According to PBEsol (partly with r²SCAN force constants) + T-matrix and Boltzmann transport, a La dopant on a C site in 4H-carborundum in P63mc, hexagonal (4H, C(h) site, q = -1, La off-site after relaxation, no phonon-carrier scattering, n_def = 1e20 cm⁻³) (remark: the same calculation in r2SCAN missed its lab check on dopants that give free carriers; the defect's scattering is probably a little low; from a small supercell, whose images affect the defect strongly) has a lattice thermal conductivity at 300 K (perpendicular to c) of 107 W/(m K) and a lattice thermal conductivity at 300 K (along c) of 98.2 W/(m K).

At the r²SCAN + T-matrix and Boltzmann transport level, Nb on a lattice site in cubic diamond (carbon) (net charge: -1, unpaired electrons: 2, free-carrier scattering omitted) (remark: this method missed its lab check on dopants that give free carriers; leaves out scattering by the defect's spin or reorientation; rough, as it's largely extrapolated to long waves) shows a lattice thermal conductivity at 300 K (1e21 defects/cm³) of 113 W/(m K).

According to r²SCAN + T-matrix and Boltzmann transport, a Fe dopant on an In site in IGZO in R3m, rhombohedral (ordered supercell, q = 0, 5 unpaired spins, defect density 1e20 cm⁻³) (remark: this method missed its lab check; leaves out scattering by the defect's spin or reorientation; the real, disordered material conducts heat much less well) has a lattice thermal conductivity at 300 K (perpendicular to c) of 25.8 W/(m K) and a lattice thermal conductivity at 300 K (along c) of 18.9 W/(m K).

According to r²SCAN + T-matrix and Boltzmann transport, a Re dopant on an Al site in aluminium nitride (defect conc. 1E20/cm3, q = +2, 2 unpaired e⁻, directional avg., excl. free-carrier scattering) (remark: this method missed its lab check on dopants that give free carriers; leaves out scattering by the defect's spin or reorientation) has a lattice thermal conductivity at 300 K (with only the defect's mass change) of 121 W/(m K).

At the HSE06 (partly with r²SCAN force constants) + T-matrix and Boltzmann transport level, Al on Zn's site in wurtzite ZnO in P63mc (charge +1, no free-carrier scattering, 1e20 defects/cm³) (remark: the same calculation in r2SCAN missed its lab check on dopants that give free carriers; the defect's scattering is probably a little low) shows a lattice thermal conductivity at 300 K (perpendicular to c) of 45.0 W/(m K) and a lattice thermal conductivity at 300 K (along c) of 46.6 W/(m K).

At the HSE06 (partly with r²SCAN force constants) + T-matrix and Boltzmann transport level, a H dopant on a N site in β-trisilicon tetranitride (threefold-axis N site (2c), charge state 0, off-site H configuration, defect density 1 × 10^20 cm^-3, isotropic average) (remark: the same calculation in r2SCAN missed its lab check; this method makes the pure crystal's conductivity far too high; rough, as an atom is too loosely held to be harmonic) shows a lattice thermal conductivity at 300 K (with only the defect's mass change) of 191 W/(m K) and a lattice thermal conductivity at 300 K (with only the defect's force-constant change) of 80.0 W/(m K).

At the PBEsol (partly with r²SCAN force constants) + T-matrix and Boltzmann transport level, an O interstitial defect in gallium mononitride (charge state +1, 1 unpaired electron, free-carrier scattering neglected, defect concentration 1×10²⁰ cm⁻³, directionally averaged) (remark: the same calculation in r2SCAN missed its lab check on dopants that give free carriers; the defect's scattering is probably a little low; leaves out scattering by the defect's spin or reorientation; from a small supercell, whose images affect the defect strongly) shows a lattice thermal conductivity at 300 K (with only the defect's force-constant change, as if it had no mass) of 129 W/(m K).

According to PBEsol (partly with r²SCAN force constants) + T-matrix and Boltzmann transport, Mo on a lattice site in elemental silicon (neutral charge state, spin magnetic moment 2 μ_B) (remark: the same calculation in r2SCAN missed its lab check; leaves out scattering by the defect's spin or reorientation; rough, as it's largely extrapolated to long waves; from a small supercell, whose images affect the defect strongly) has a lattice thermal conductivity at 300 K (1e21 defects/cm³) of 21.2 W/(m K).

According to PBEsol (partly with r²SCAN force constants) + T-matrix and Boltzmann transport, Ta on Al's site in zinc-blende AlP in F-43m (neutral, 2 unpaired electrons, 1e20 defects/cm³) (remark: the same calculation in r2SCAN missed its lab check; leaves out scattering by the defect's spin or reorientation) has a lattice thermal conductivity at 300 K (free paths limited by boundaries to 20 nm) of 9.10 W/(m K), a lattice thermal conductivity at 300 K (free paths limited by boundaries to 100 nm) of 16.4 W/(m K) and a lattice thermal conductivity at 300 K (free paths limited by boundaries to 1000 nm) of 23.3 W/(m K).

According to PBEsol (partly with r²SCAN force constants) + T-matrix and Boltzmann transport, an In dopant on a B site in boron nitride in F-43m, cubic (neutral, defect concentration 1 × 10²⁰ cm⁻³) (remark: the same calculation in r2SCAN missed its lab check; from a small supercell, whose images affect the defect strongly) has a lattice thermal conductivity at 300 K (free paths limited by boundaries to 20 nm) of 57.3 W/(m K), a lattice thermal conductivity at 300 K (free paths limited by boundaries to 100 nm) of 138 W/(m K) and a lattice thermal conductivity at 300 K (free paths limited by boundaries to 1000 nm) of 226 W/(m K).

According to PBEsol (partly with r²SCAN force constants) + T-matrix and Boltzmann transport, Pd on Al's site in alpha-Al2O3 in R-3c (charge +1, no free-carrier scattering, 1e20 defects/cm³) (remark: the same calculation in r2SCAN missed its lab check on dopants that give free carriers; the defect's scattering is probably a little low) has a lattice thermal conductivity at 300 K (perpendicular to c) of 28.9 W/(m K) and a lattice thermal conductivity at 300 K (along c) of 29.1 W/(m K).

According to PBEsol (partly with r²SCAN force constants) + T-matrix and Boltzmann transport, La on Ge's site in zinc-blende GeSi in F-43m (ordered model, charge -1, La relaxed off the site, like an interstitial beside a vacancy, no free-carrier scattering, 1e20 defects/cm³) (remark: the same calculation in r2SCAN missed its lab check on dopants that give free carriers; from a small supercell, whose images affect the defect strongly; the real, disordered material conducts heat much less well; rough, as an atom is too loosely held to be harmonic) has a lattice thermal conductivity at 300 K (free paths limited by boundaries to 20 nm) of 5.33 W/(m K), a lattice thermal conductivity at 300 K (free paths limited by boundaries to 100 nm) of 8.25 W/(m K) and a lattice thermal conductivity at 300 K (free paths limited by boundaries to 1000 nm) of 11.0 W/(m K).